Calculated properties

Within optB86b-vdW, a 4-layer stack of BN in Ab Ba Ac Ca stacking (stacking listed bottom to top, anions in uppercase) (remark: not checked against measurements) is found to have a spacing between the facing atomic planes of layers 1 and 2 (from the bottom) of 3.271 Å, a spacing between the facing atomic planes of layers 2 and 3 (from the bottom) of 3.248 Å and a spacing between the facing atomic planes of layers 3 and 4 (from the bottom) of 3.275 Å. a 4-layer stack of GaSe in AbbA BccB CaaC AbbA stacking (stacking listed bottom to top, anions in uppercase) was studied in optB86b-vdW (remark: not checked against measurements), where its spacing between the facing atomic planes of layers 1 and 2 (from the bottom) equals 3.213 Å, its spacing between the facing atomic planes of layers 2 and 3 (from the bottom) equals 3.209 Å and its spacing between the facing atomic planes of layers 3 and 4 (from the bottom) equals 3.212 Å. a 5-layer stack of WSe2 in AbA BaB CbC BcB CbC stacking (stacking listed bottom to top, anions in uppercase) was studied in r²SCAN+rVV10, where its spacing between the facing atomic planes of layers 1 and 2 (from the bottom) equals 3.267 Å, its spacing between the facing atomic planes of layers 2 and 3 (from the bottom) equals 3.275 Å, its spacing between the facing atomic planes of layers 3 and 4 (from the bottom) equals 3.262 Å and its spacing between the facing atomic planes of layers 4 and 5 (from the bottom) equals 3.268 Å. a 6-layer stack of H-MoTe2 in AbA BcB AbA BcB AbA BcB stacking (sites lettered from the bottom, anions in capitals) was studied in DFT (LDA) (remark: not checked against measurements), where its spacing between the facing atomic planes of layers 1 and 2 (from the bottom) equals 3.329 Å, its spacing between the facing atomic planes of layers 2 and 3 (from the bottom) equals 3.345 Å, its spacing between the facing atomic planes of layers 3 and 4 (from the bottom) equals 3.347 Å, its spacing between the facing atomic planes of layers 4 and 5 (from the bottom) equals 3.345 Å and its spacing between the facing atomic planes of layers 5 and 6 (from the bottom) equals 3.335 Å. 5-layer WS2 with AbA CaC AcA CaC AbA stacking (stacking listed bottom to top, anions in uppercase) was studied in optB86b-vdW (remark: not checked against measurements), where its spacing between the facing atomic planes of layers 1 and 2 (from the bottom) equals 3.068 Å, its spacing between the facing atomic planes of layers 2 and 3 (from the bottom) equals 3.075 Å, its spacing between the facing atomic planes of layers 3 and 4 (from the bottom) equals 3.075 Å and its spacing between the facing atomic planes of layers 4 and 5 (from the bottom) equals 3.068 Å. Within DFT (LDA), a 4-layer stack of MoS2 in AbA BcB CaC AbA stacking (sites lettered from the bottom, anions in capitals) (remark: not checked against measurements) is found to have a spacing between the facing atomic planes of layers 1 and 2 (from the bottom) of 2.890 Å, a spacing between the facing atomic planes of layers 2 and 3 (from the bottom) of 2.895 Å and a spacing between the facing atomic planes of layers 3 and 4 (from the bottom) of 2.891 Å. a vertical heterostructure of bottom MoS2 (AbA), middle WS2 (CaC) and top WS2 (AcA) monolayers (site order bottom to top, uppercase = anion, coherently strained layers) was studied in r²SCAN+rVV10 (remark: not checked against measurements), where its spacing between the facing atomic planes of layers 1 and 2 (from the bottom) equals 3.111 Å and its spacing between the facing atomic planes of layers 2 and 3 (from the bottom) equals 3.135 Å. a 4-layer stack of InSe in AbbA BccB CaaC BccB stacking (stacking listed bottom to top, anions in uppercase) was studied in r²SCAN+rVV10, where its spacing between the facing atomic planes of layers 1 and 2 (from the bottom) equals 3.124 Å, its spacing between the facing atomic planes of layers 2 and 3 (from the bottom) equals 3.118 Å and its spacing between the facing atomic planes of layers 3 and 4 (from the bottom) equals 3.124 Å.